Task: estimate the r2SCAN+D3(BJ) result for InSbTe3 [Cm].
Answer: length of lattice vector a 7.381 angstrom, lattice parameter b 4.267 angstrom, length of lattice vector c 10.24 angstrom, ρ 6.375 g/cm3, average nearest-neighbor distance 2.968 angstrom and mean nearest-neighbour (NN) distance of tellurium for a coordination number of 3 2.995 angstrom

Q: What does SevenNet-0 (machine-learned potential) give for the (100) surface of SrAu2P [I-4m2] (6.5 Å film)?
A: The E_surf is 0.55 J/m^2.